formula  space group  method  remark  mixing enthalpy with respect to Fm-3m Li3Sb and Fm-3m Li3As [meV per atom]
ordered Li3Sb0.5As0.5  P4/mmm  RPA@r2SCAN  doubtful: it includes the strain energy of another functional's geometry  11.04